First-principles data

formula	system	method	remark	result
HF-mediated In–P bond scission in the InP model cluster In(OH)2(H2O)-PH2 in water	extra explicit waters: 6, etchant: 1 M, path: new group binds to the metal first	ωB97M-V/C-PCM//B3LYP-D4	this method missed its lab check; no saddle was found, so a constrained structure stands in for it; includes the metal's uptake of water; the metal may hold too few waters	Gibbs energy of the third transition state relative to the separated reactants (In-P breaks, 25 °C) -23.1 kJ/mol
oxidation of the Ge–Si bond in the SiGe cluster model Ge(SiH3)(OH)2-SiH3 by H2O2 in aqueous solution	reactants plus 6 explicit H2O, etchant conc. 1 M, multistep oxidative route	r²SCAN-D4/SMD//B3LYP-D4	this method missed its lab check; no saddle was found, so a constrained structure stands in for it	Gibbs energy of the third transition state relative to the separated reactants (Ge-Si breaks, 25 °C) 59.0 kJ/mol
reaction in water in which H2O2, acting with HF, oxidizes the Ge–Si bond of Ge(OH)3-SiH3 (a molecular model of SiGe)	+3 explicit H2O, [preassociated etchant] = 1 M, stepwise oxidation	ωB97M-V/C-PCM//B3LYP-D4	this method missed its lab check; in ωB97M-V/SMD it lies below a neighboring minimum, so is no barrier from that side	Gibbs energy of the third transition state relative to the separated reactants (2 H transfers, 25 °C) -6.3 kJ/mol
aqueous Si-Si cleavage reaction between HF and the Si(OH)3-SiH(SiH3)2 cluster model of silicon	3 additional explicit H₂O, etchant at 1 mol L⁻¹, associative reaction path	ωB97M-V/C-PCM//B3LYP-D4	this method missed its lab check; in ωB97M-V/SMD it lies below a neighboring minimum, so is no barrier from that side	Gibbs energy of the third transition state relative to the separated reactants (H transfer, 25 °C) 41.4 kJ/mol
HF-induced splitting of Ge(OH)-OGeOH (GeO model cluster) at its Ge–O bond with H3O⁺ as co-reactant under aqueous conditions	associative mechanism, 3 additional explicit waters, preformed etchant complex at 1 mol/L	LC-ωPBE-D3(BJ)/SMD//B3LYP-D4	this method missed its lab check; in ωB97M-V/SMD it lies below a neighboring minimum, so is no barrier from that side	Gibbs energy of the third transition state relative to the separated reactants (H transfer, 25 °C) -39.2 kJ/mol
F⁻-induced rupture of the Si–Si bond in the model silicon cluster SiH(OH)2-SiH3 in water with NH4⁺ present	associative mechanism, 3 additional explicit waters, preformed etchant complex at 1 mol/L	PBE0-D3(BJ)/SMD//B3LYP-D4	this method missed its lab check; in ωB97M-V/SMD it lies below a neighboring minimum, so is no barrier from that side	Gibbs energy of the third transition state relative to the separated reactants (H transfer, 25 °C) 24.1 kJ/mol
Si-O bond rupture in the Si(C6H5)(OH)2-OSiH3 model cluster by water in aqueous solution, representing a low-k film or a silane monolayer	+3 explicit H2O, pure H2O, associative	ωB97M-V/C-PCM//B3LYP-D4	this method missed its lab check; in ωB97M-V/SMD it lies below a neighboring minimum, so is no barrier from that side	Gibbs energy of the third transition state relative to the separated reactants (Si-O breaks and H transfer, 25 °C) 87.5 kJ/mol
scission of the germanium–oxygen bond in Ge(OH)F2-OSiH3 (a molecular model for the oxide of SiGe) by H3PO4 in water	3 additional explicit H₂O, etchant at 1 mol L⁻¹, associative reaction path	LC-ωPBE-D3(BJ)/SMD//B3LYP-D4	this method missed its lab check; in ωB97M-V/SMD it lies below a neighboring minimum, so is no barrier from that side	Gibbs energy of the third transition state relative to the separated reactants (H transfer, 25 °C) -10.8 kJ/mol; Gibbs energy of the fourth transition state relative to the separated reactants (H transfer, 25 °C) 3.6 kJ/mol
the aqueous cleavage of the Sn-O bond of Sn(CH3)(OH)2-OSn(OH)2CH3 (a cluster model of a tin-oxo resist) by H2PO4⁻	3 further explicit waters, etchant at 1 mol/L, a path on which the metal first binds the new group	ωB97M-V/SMD//B3LYP-D4	this method missed its lab check; no saddle was found, so a constrained structure stands in for it; includes the metal's uptake of water; the metal may hold too few waters; forms with a further bridge, which can be much lower, were left out	Gibbs energy of the third transition state relative to the separated reactants (Sn-O forms and Sn-O breaks, 25 °C) -20.8 kJ/mol
aqueous cleavage of the Si-O bond of Si(OH)3-OB(OH)3⁻ (a cluster model of borosilicate glass) by HF2⁻ with NH4⁺	associative mechanism, 3 additional explicit waters, preformed etchant complex at 1 mol/L	ωB97M-V/C-PCM//B3LYP-D4	this method missed its lab check; in ωB97M-V/SMD it lies below a neighboring minimum, so is no barrier from that side	Gibbs energy of the third transition state relative to the separated reactants (Si-O breaks, 25 °C) 6.9 kJ/mol
Si-H bond cleavage of cluster Si(CH3)3-H (H-rich SiC or SiCO model) by OH⁻(aq)	3 additional explicit H₂O, etchant at 1 mol L⁻¹, associative reaction path	ωB97M-V/SMD//B3LYP-D4	this method missed its lab check; in ωB97M-V/SMD it lies below a neighboring minimum, so is no barrier from that side	Gibbs energy of the third transition state relative to the separated reactants (H transfer, 25 °C) 30.8 kJ/mol
the aqueous cleavage of the Si-Ge bond of SiH(OH)2-GeH3 (a cluster model of SiGe) by HF2⁻ with NH4⁺	3 further explicit waters, etchant at 1 mol/L, its parts already together, associative path	ωB97M-V/C-PCM//B3LYP-D4	this method missed its lab check; in ωB97M-V/SMD it lies below a neighboring minimum, so is no barrier from that side	Gibbs energy of the third transition state relative to the separated reactants (H transfer, 25 °C) 21.6 kJ/mol